ordered Mg₀.₄Cd₀.₆Te (P1), chlorine at the tellurium position (Cl(Te)) (site 5 of 5), 1 in 15 by DFT-PBE (remark: doubtful: the moment doesn't fit the electron count, so bands are partly filled on this k-mesh) -> net spin moment of the cell 0.553 μB, largest spin moment on one atom 0.035 μB
wurtzite MgTe, neutral magnesium monovacancy (V(Mg)), under -0.5% of biaxial strain in the (0001) plane, 36-atom cell by DFT-PBE -> net spin moment of the cell 2 μB, largest spin moment on one atom 0.201 μB
WMoS3Se (P3m1), neutral Mo vacancy, 24-atom cell by vdW-DF (remark: doubtful: the moment doesn't fit the electron count, so bands are partly filled on this k-mesh) -> net spin moment of the cell 1.109 μB, largest spin moment on one atom 0.155 μB
HfO₂ (P4₂/nmc), neutral hafnium monovacancy (V(Hf)), under +3% of biaxial strain in the (001) plane, 24-atom cell by WC -> net spin moment of the cell 4 μB, largest spin moment on one atom 0.604 μB
ordered Hf₀.₅Zr₀.₂₅Ti₀.₂₅O₂ (Pm), neutral hafnium monovacancy (V(Hf)) (site 1 of 2), 24-atom cell by DFT-PBE -> net spin moment of the cell 4 μB, largest spin moment on one atom 0.668 μB
TaNbO5 (P2/m), As substituting for O (site 5 of 6), 5% As by DFT-PBE (remark: doubtful) -> net spin moment of the cell 1 μB
Ta₃VO₁₀ (Pm), nitrogen at the oxygen position (N(O)) (site 6 of 10), 5% N by DFT-r2SCAN -> net spin moment of the cell 1 μB, largest spin moment on one atom 0.565 μB
SiGe2N4 (P21/m), neutral Ge vacancy (site 2 of 2), 28-atom cell by PBE+D3(BJ) -> net spin moment of the cell 4 μB, largest spin moment on one atom 0.333 μB
YCoGa₅ (P4/mmm), neutral interstitial cobalt (Coᵢ), 28-atom cell by DFT-r2SCAN (remark: doubtful) -> net spin moment of the cell 1.575 μB, largest spin moment on one atom 1.296 μB
K₄Ta₂Sb₂O₁₁N (P4mm), middle pair by DFT (LDA) -> net spin moment of the cell 2 μB, largest spin moment on one atom 1.405 μB
InGaAlP₃ (P3m1), germanium at the indium position (Ge(In)), 1 in 4 by PBEsol+D3 (remark: doubtful) -> net spin moment of the cell 0.240 μB, largest spin moment on one atom 0.037 μB
SnSSe (P3m1), phosphorus at the sulfur position (P(S)) (site 1 of 2), 1 in 8 by PBE+D3 (remark: doubtful) -> net spin moment of the cell 0.371 μB, largest spin moment on one atom 0.154 μB